Calculated properties

Formula	Case	Theory	m_e* [m_0]
anticotunnite Li2O	biaxially strained by +3% in the (100) plane, cell otherwise fixed	DFT (PBEsol)	0.75